Relaxed structures from a DFT study of Al on Si's site at the Si core of the 90° Shockley partial in SiC (F-43m)

They can include metastable forms and reference structures, such as a clean host or a free molecule. Learned potentials proposed many of the starting structures, and made any amorphous part.

The defect in the dipole's cell (AlC288Si287, charge -1), relaxed in r2SCAN:
576
Lattice="15.0888 -15.1411 0.0158 16.9147 15.1411 -0.0209 0 0 12.3218" pbc="T T T"
Si 17.461 -12.287 0.011
C 12.054 -10.414 0.01
Si 13.838 -9.778 0.009
C 8.443 -7.88 0.015
Si 15.609 -7.254 0.006
C 15.645 -5.363 0.005
C 20.927 -5.381 0.007
Si 22.699 -4.788 0.023
Si 6.598 -4.694 0.007
Si 17.432 -4.735 0.003
C 22.752 -2.9 0.024
C 27.844 -2.916 0.007
C 6.516 -2.814 0.002
C 17.539 -2.845 0
Si 2.874 -2.193 0.009
Si 14.03 -2.196 0.001
C 2.609 -0.308 0.03
C 14.295 -0.313 0.001
Si 0.811 0.321 0.003
Si 6.062 0.351 0.027
C 16.279 2.212 -0.002
C 27.267 2.159 0.005
C 11.074 2.353 -0.004
Si 18.079 2.843 -0.006
Si 29.044 2.831 -0.007
Si 12.822 2.899 0
C 18.153 4.734 0.001
C 23.549 4.684 0.028
C 12.87 4.768 0.007
Si 25.352 5.334 0.004
Si 14.629 5.378 0.003
Si 19.949 5.356 0.005
C 9.34 7.245 -0.001
C 14.637 7.257 0.006
C 19.965 7.252 0.002
Si 11.104 7.852 0.02
Si 16.4 7.889 0
Si 21.754 7.889 0.006
C 11.081 9.717 0.048
C 16.362 9.776 -0.004
C 21.727 9.786 -0.005
Si 12.826 10.356 0.006
Si 18.127 10.411 -0.008
C 18.028 12.299 -0.016
Si 14.469 12.908 -0.018
Si 10.905 0.507 0.14
Si 23.544 2.758 0.065
Si 24.522 -2.324 0.17
C 25.055 -0.499 0.606
Si 8.807 0.502 1.194
C 26.589 -0.493 1.316
C 13.051 -12.935 1.546
Si 14.815 -12.296 1.55
C 14.738 -10.406 1.548
C 20.03 -10.367 1.533
Si 16.508 -9.772 1.547
C 11.131 -7.886 1.546
C 16.492 -7.885 1.546
C 21.774 -7.878 1.542
Si 12.931 -7.252 1.547
Si 18.263 -7.252 1.544
C 12.967 -5.352 1.546
C 18.292 -5.369 1.544
C 7.55 -5.297 1.545
Si 20.067 -4.754 1.546
Si 9.37 -4.659 1.51
Si 14.772 -4.728 1.545
C 20.15 -2.869 1.54
C 14.88 -2.836 1.546
C 9.415 -2.74 1.456
Si 11.337 -2.151 1.527
Si 16.696 -2.204 1.539
C 22.172 -0.381 1.489
C 16.939 -0.317 1.525
Si 18.761 0.311 1.498
Si 30.172 0.312 1.511
C 3.259 2.229 1.534
C 13.65 2.221 1.542
C 18.962 2.2 1.528
C 8.45 2.323 1.478
Si 15.424 2.85 1.541
Si 20.795 2.806 1.533
Si 4.987 2.9 1.514
Si 10.199 2.945 1.527
C 15.496 4.738 1.543
C 20.847 4.71 1.543
C 26.244 4.668 1.538
C 10.22 4.797 1.541
Si 6.697 5.404 1.512
Si 11.988 5.38 1.545
Si 17.274 5.369 1.541
C 17.29 7.26 1.541
C 22.667 7.253 1.549
Si 13.746 7.873 1.547
Si 19.07 7.892 1.54
C 13.713 9.75 1.549
C 19.038 9.787 1.535
Si 15.461 10.396 1.536
Si 20.82 10.433 1.533
C 15.368 12.281 1.524
Si 17.108 12.931 1.522
C 16.883 14.822 1.518
Si 11.132 -9.802 1.551
Si 23.545 -7.294 1.551
Si 7.545 -7.227 1.558
C 23.541 -5.444 1.56
Si 25.29 -4.838 1.626
C 3.819 -2.814 1.554
Si 21.924 -2.272 1.554
Si 26.964 -2.329 1.555
Si 5.607 -2.138 1.562
C 5.308 -0.255 1.617
C 11.758 -0.3 1.588
Si 3.474 0.342 1.564
Si 13.499 0.328 1.557
Si 26.269 2.729 1.552
Si 22.654 5.331 1.567
C 11.989 7.245 1.557
C 25.262 -2.994 1.715
C 24.384 2.108 1.656
Si 23.92 0.233 1.869
C 9.109 -0.275 2.919
Si 8.609 -2.099 3.024
C 29.274 -0.336 3.01
Si 21.341 0.269 3.018
Si 27.401 0.265 2.963
Si 7.579 2.946 3.02
C 7.578 4.804 3.048
C 15.713 -12.926 3.089
Si 17.466 -12.287 3.092
C 12.051 -10.422 3.088
C 17.394 -10.402 3.088
Si 13.835 -9.782 3.087
Si 19.151 -9.763 3.082
C 8.443 -7.884 3.095
C 13.824 -7.887 3.086
C 19.131 -7.888 3.084
Si 15.609 -7.256 3.085
Si 20.895 -7.274 3.083
Si 10.238 -7.23 3.084
C 15.646 -5.366 3.084
C 20.903 -5.415 3.087
C 10.259 -5.306 3.071
Si 22.668 -4.846 3.093
Si 12.082 -4.703 3.086
Si 17.432 -4.735 3.083
Si 6.653 -4.631 3.091
C 22.675 -3.019 3.09
C 27.846 -2.903 3.102
C 12.168 -2.806 3.095
C 17.536 -2.847 3.08
C 6.646 -2.666 3.088
Si 2.864 -2.196 3.087
Si 14.025 -2.19 3.089
Si 19.325 -2.223 3.077
C 2.612 -0.307 3.088
C 14.303 -0.307 3.109
C 19.548 -0.335 3.056
Si 0.818 0.322 3.071
Si 10.873 0.346 3.097
Si 16.106 0.324 3.084
C 11.018 2.238 3.063
C 16.288 2.213 3.078
C 21.659 2.157 3.096
C 27.242 2.164 3.064
C 5.822 2.352 3.071
Si 18.087 2.842 3.073
Si 29.033 2.819 3.06
Si 12.79 2.854 3.077
C 12.847 4.736 3.084
C 18.16 4.736 3.078
C 23.546 4.682 3.128
Si 25.353 5.33 3.086
Si 9.341 5.398 3.075
Si 14.617 5.362 3.083
Si 19.956 5.36 3.082
C 14.628 7.245 3.085
C 9.337 7.253 3.084
C 19.977 7.265 3.08
Si 11.106 7.846 3.103
Si 16.395 7.883 3.081
Si 21.772 7.908 3.084
C 11.09 9.7 3.13
C 16.358 9.77 3.077
C 21.762 9.83 3.074
Si 12.825 10.358 3.095
Si 18.122 10.407 3.073
C 18.021 12.295 3.064
Si 14.463 12.917 3.055
Si 6.011 0.499 3.21
Si 23.533 2.759 3.185
Si 24.356 -2.348 3.268
C 23.844 -0.513 3.732
Si 8.106 0.507 4.258
C 22.305 -0.502 4.405
C 26.732 -0.38 4.548
C 13.036 -12.938 4.622
Si 14.808 -12.301 4.628
C 14.734 -10.409 4.629
C 20.029 -10.364 4.632
Si 11.151 -9.781 4.629
Si 16.505 -9.775 4.628
C 11.142 -7.876 4.622
C 16.488 -7.887 4.626
C 21.777 -7.88 4.624
Si 18.259 -7.256 4.624
Si 23.546 -7.285 4.639
Si 7.545 -7.229 4.636
Si 12.936 -7.248 4.625
C 12.974 -5.353 4.622
C 18.287 -5.375 4.624
C 23.543 -5.429 4.646
C 7.55 -5.3 4.63
Si 20.06 -4.767 4.624
Si 9.367 -4.662 4.623
Si 14.776 -4.729 4.624
C 20.135 -2.892 4.621
C 3.803 -2.831 4.621
C 14.888 -2.841 4.623
C 9.406 -2.737 4.62
Si 21.906 -2.329 4.612
Si 26.958 -2.272 4.632
Si 16.699 -2.204 4.621
Si 5.574 -2.142 4.625
C 16.944 -0.318 4.619
Si 3.415 0.333 4.645
Si 13.443 0.338 4.647
Si 18.744 0.315 4.602
Si 30.15 0.309 4.57
C 3.252 2.229 4.622
C 13.64 2.222 4.621
C 18.951 2.206 4.617
C 8.437 2.319 4.556
Si 15.423 2.847 4.617
Si 20.776 2.82 4.621
Si 26.339 2.808 4.637
Si 4.98 2.906 4.623
Si 10.193 2.899 4.601
C 15.494 4.735 4.622
C 20.84 4.721 4.627
C 26.279 4.711 4.621
C 10.215 4.768 4.611
Si 22.648 5.343 4.648
Si 6.699 5.397 4.599
Si 11.982 5.368 4.627
Si 17.274 5.365 4.619
C 11.986 7.236 4.639
C 17.289 7.256 4.62
C 22.664 7.26 4.63
Si 13.745 7.866 4.627
Si 19.069 7.888 4.62
C 13.714 9.742 4.628
C 19.035 9.78 4.613
Si 15.46 10.396 4.615
Si 20.814 10.424 4.613
C 15.366 12.286 4.602
Si 17.107 12.932 4.601
C 16.88 14.824 4.582
Si 25.299 -4.827 4.684
C 25.277 -2.974 4.74
Si 11.3 -2.151 4.652
C 5.159 -0.282 4.677
C 11.596 -0.269 4.692
C 24.557 2.142 4.741
Si 24.988 0.259 4.954
C 7.818 -0.29 5.963
Si 21.513 0.26 6.049
C 10.275 -5.336 6.147
Si 8.318 -2.143 6.094
C 19.635 -0.337 6.103
C 29.358 -0.339 6.127
Si 27.566 0.264 6.082
C 21.69 2.159 6.138
C 5.872 2.254 6.147
Si 7.59 2.926 6.114
C 7.578 4.787 6.133
C 18.026 12.297 6.145
Si 14.469 12.908 6.143
C 15.706 -12.927 6.17
Si 17.459 -12.287 6.173
C 12.054 -10.415 6.171
C 17.394 -10.398 6.169
Si 13.838 -9.778 6.171
Si 19.149 -9.744 6.165
C 8.443 -7.882 6.176
C 13.824 -7.883 6.168
C 19.136 -7.869 6.164
Si 15.609 -7.254 6.168
Si 20.906 -7.256 6.164
Si 10.243 -7.242 6.162
C 15.645 -5.363 6.167
C 20.927 -5.381 6.168
Si 22.699 -4.788 6.184
Si 6.599 -4.694 6.17
Si 12.091 -4.713 6.162
Si 17.432 -4.734 6.165
C 22.752 -2.9 6.185
C 27.843 -2.917 6.168
C 6.519 -2.807 6.162
C 12.198 -2.823 6.162
C 17.539 -2.844 6.162
Si 2.871 -2.194 6.17
Si 14.034 -2.195 6.163
Si 19.336 -2.22 6.154
C 2.601 -0.309 6.187
C 14.307 -0.313 6.161
Si 0.806 0.32 6.162
Si 16.098 0.323 6.151
Si 6.043 0.356 6.179
C 16.282 2.212 6.159
C 27.267 2.158 6.166
C 11.075 2.35 6.153
Si 18.08 2.843 6.155
Si 23.544 2.758 6.226
Si 29.044 2.83 6.155
Si 12.825 2.899 6.161
C 18.154 4.734 6.161
C 23.549 4.683 6.189
C 12.868 4.766 6.167
Si 25.352 5.333 6.165
Si 9.343 5.383 6.152
Si 14.628 5.378 6.164
Si 19.95 5.356 6.165
C 9.339 7.241 6.159
C 14.636 7.256 6.167
C 19.966 7.253 6.163
Si 11.102 7.85 6.181
Si 16.399 7.888 6.161
Si 21.755 7.89 6.167
C 11.08 9.714 6.209
C 16.361 9.775 6.156
C 21.728 9.789 6.156
Si 12.825 10.354 6.167
Si 18.125 10.41 6.153
Si 24.522 -2.324 6.331
Si 10.919 0.501 6.291
C 25.055 -0.5 6.767
Si 8.821 0.487 7.33
C 26.589 -0.493 7.477
C 9.409 -2.759 7.597
C 8.453 2.307 7.633
C 13.051 -12.935 7.708
Si 14.816 -12.296 7.712
C 14.738 -10.406 7.71
C 20.029 -10.366 7.691
Si 11.132 -9.802 7.713
Si 16.508 -9.773 7.71
C 11.131 -7.887 7.708
C 16.492 -7.885 7.707
C 21.775 -7.882 7.7
Si 12.93 -7.252 7.709
Si 18.263 -7.252 7.706
Si 23.545 -7.296 7.713
Si 7.544 -7.229 7.719
C 12.967 -5.352 7.709
C 18.292 -5.369 7.705
C 23.541 -5.445 7.72
C 7.548 -5.302 7.705
Si 20.067 -4.754 7.707
Si 9.367 -4.667 7.663
Si 14.771 -4.728 7.708
C 20.15 -2.869 7.701
C 3.817 -2.817 7.714
C 14.88 -2.836 7.709
Si 21.924 -2.272 7.715
Si 26.964 -2.329 7.716
Si 16.696 -2.203 7.701
Si 5.603 -2.141 7.725
Si 11.33 -2.143 7.686
C 22.172 -0.381 7.65
C 11.776 -0.293 7.738
C 16.94 -0.317 7.688
Si 3.474 0.338 7.718
Si 13.508 0.331 7.713
Si 18.762 0.311 7.66
Si 30.173 0.312 7.672
C 3.257 2.226 7.692
C 13.652 2.223 7.701
C 18.962 2.2 7.689
Si 26.269 2.729 7.713
Si 20.795 2.805 7.695
Si 4.983 2.901 7.684
Si 10.199 2.941 7.69
Si 15.425 2.851 7.701
C 15.497 4.738 7.703
C 20.846 4.71 7.704
C 26.244 4.667 7.7
C 10.22 4.794 7.701
Si 22.654 5.33 7.728
Si 6.699 5.397 7.675
Si 11.987 5.379 7.707
Si 17.274 5.369 7.702
C 11.988 7.244 7.718
C 17.29 7.26 7.702
C 22.666 7.252 7.709
Si 13.746 7.872 7.709
Si 19.07 7.892 7.701
C 13.712 9.75 7.71
C 19.038 9.786 7.696
Si 15.461 10.395 7.697
Si 20.818 10.431 7.695
C 15.368 12.281 7.685
Si 17.108 12.931 7.684
C 16.884 14.822 7.68
Si 25.29 -4.839 7.787
C 5.296 -0.264 7.751
C 24.384 2.108 7.817
C 25.262 -2.995 7.876
Si 23.92 0.233 8.03
C 9.155 -0.33 8.983
Si 27.401 0.265 9.125
C 12.051 -10.422 9.25
C 17.396 -10.404 9.249
Si 13.836 -9.782 9.249
Si 19.154 -9.765 9.245
C 13.824 -7.887 9.247
C 19.132 -7.889 9.245
Si 15.609 -7.256 9.247
Si 20.897 -7.277 9.243
Si 10.237 -7.228 9.245
C 15.646 -5.366 9.245
C 20.903 -5.417 9.247
C 10.256 -5.304 9.231
Si 12.078 -4.699 9.247
Si 17.431 -4.735 9.245
C 17.536 -2.847 9.241
C 6.644 -2.671 9.245
Si 2.866 -2.197 9.249
Si 19.325 -2.224 9.239
Si 8.617 -2.097 9.17
C 2.621 -0.308 9.249
C 19.548 -0.335 9.218
C 29.276 -0.335 9.172
Si 0.825 0.322 9.232
Si 10.861 0.339 9.24
Si 16.103 0.324 9.247
Si 21.34 0.269 9.18
C 11.019 2.239 9.223
C 16.287 2.213 9.239
C 27.243 2.164 9.226
C 5.814 2.353 9.228
Si 18.086 2.841 9.234
Si 29.033 2.82 9.222
Si 7.583 2.922 9.2
Si 12.786 2.854 9.237
C 12.849 4.738 9.245
C 18.159 4.736 9.239
C 7.579 4.797 9.203
Si 25.352 5.33 9.247
Si 9.34 5.395 9.238
Si 14.618 5.363 9.243
Si 19.956 5.359 9.243
C 14.629 7.246 9.246
C 9.338 7.253 9.244
C 19.976 7.264 9.24
Si 16.395 7.883 9.242
Si 21.771 7.908 9.245
C 16.358 9.771 9.237
C 21.76 9.828 9.235
Si 18.123 10.408 9.234
C 18.022 12.295 9.225
Si 14.464 12.917 9.217
C 15.715 -12.927 9.25
Si 17.469 -12.29 9.254
C 8.442 -7.884 9.256
Si 22.669 -4.847 9.254
Si 6.652 -4.63 9.25
C 22.676 -3.019 9.251
C 27.847 -2.902 9.263
C 12.162 -2.802 9.256
Si 14.02 -2.187 9.25
C 14.299 -0.305 9.272
Si 6.036 0.484 9.338
C 21.659 2.157 9.257
Si 23.533 2.759 9.346
C 23.546 4.682 9.289
Si 11.106 7.846 9.264
C 11.09 9.7 9.291
Si 12.825 10.358 9.256
Si 24.356 -2.348 9.428
C 23.844 -0.513 9.893
Al 8.168 0.471 10.446
C 22.305 -0.502 10.566
C 26.733 -0.38 10.709
Si 30.153 0.309 10.731
C 8.451 2.38 10.734
C 16.885 14.824 10.744
C 13.037 -12.938 10.783
Si 14.81 -12.301 10.789
C 14.735 -10.41 10.79
C 20.031 -10.366 10.795
Si 11.15 -9.779 10.79
Si 16.506 -9.776 10.789
C 11.14 -7.873 10.784
C 16.489 -7.888 10.787
C 21.778 -7.881 10.784
Si 18.26 -7.257 10.784
Si 23.546 -7.285 10.799
Si 7.544 -7.228 10.796
Si 12.935 -7.246 10.785
C 12.971 -5.351 10.782
C 18.287 -5.376 10.785
C 23.544 -5.428 10.806
C 7.548 -5.301 10.79
Si 20.061 -4.768 10.785
Si 25.3 -4.827 10.845
Si 9.362 -4.655 10.784
Si 14.774 -4.728 10.784
C 20.136 -2.893 10.782
C 3.805 -2.831 10.782
C 14.885 -2.84 10.784
C 9.398 -2.731 10.786
Si 21.906 -2.329 10.773
Si 26.959 -2.272 10.793
Si 16.697 -2.204 10.782
Si 5.579 -2.139 10.784
Si 11.287 -2.147 10.811
C 5.169 -0.283 10.844
C 16.941 -0.318 10.782
Si 3.431 0.333 10.806
Si 13.43 0.341 10.807
Si 18.742 0.315 10.764
C 3.253 2.227 10.785
C 13.637 2.223 10.782
C 18.949 2.205 10.778
Si 15.421 2.847 10.778
Si 20.775 2.82 10.782
Si 26.339 2.808 10.798
Si 4.985 2.899 10.78
Si 10.186 2.912 10.762
C 15.494 4.736 10.782
C 20.839 4.72 10.788
C 26.279 4.712 10.782
C 10.228 4.783 10.772
Si 22.647 5.343 10.809
Si 6.703 5.394 10.757
Si 11.986 5.376 10.788
Si 17.273 5.365 10.78
C 11.991 7.242 10.8
C 17.289 7.256 10.781
C 22.664 7.259 10.79
Si 13.748 7.87 10.788
Si 19.069 7.888 10.781
C 13.716 9.744 10.789
C 19.035 9.78 10.774
Si 15.462 10.398 10.776
Si 20.814 10.425 10.773
C 15.368 12.287 10.763
Si 17.109 12.932 10.762
C 25.277 -2.974 10.901
C 11.575 -0.265 10.855
C 24.557 2.142 10.902
Si 24.988 0.259 11.115
C 7.8 -0.323 12.243
Si 21.513 0.26 12.21
Si 27.567 0.264 12.242
C 15.707 -12.927 12.332
C 17.395 -10.398 12.33
Si 19.151 -9.746 12.324
C 13.824 -7.883 12.328
C 19.137 -7.87 12.326
Si 20.907 -7.257 12.324
Si 10.241 -7.237 12.324
C 10.272 -5.328 12.311
Si 12.089 -4.712 12.322
C 12.195 -2.822 12.321
Si 19.336 -2.221 12.314
Si 8.309 -2.129 12.275
C 19.635 -0.338 12.263
C 29.359 -0.339 12.287
Si 16.091 0.323 12.312
C 21.69 2.158 12.299
C 5.879 2.254 12.31
Si 7.598 2.937 12.262
C 7.576 4.8 12.301
Si 9.344 5.387 12.309
